First-principles data

Crystal	System	Functional	Remark	Calculated shift in bandgap energy from the undoped to the doped crystal (host-like band edges) [eV]
2H-MoS2 (P63/mmc) with Te on 6.25% of the S sites (2.3×10²¹ cm⁻³)	bulk layered crystal, periodic array of neutral dopants, at the undoped r2SCAN+rVV10 lattice, no spin-orbit coupling	TASK on r2SCAN+rVV10 geometries	the same calculation in HSE06 missed its lab check; other states lie between the host-like edges; the band edge that is followed isn't the host's outermost in this method	-0.130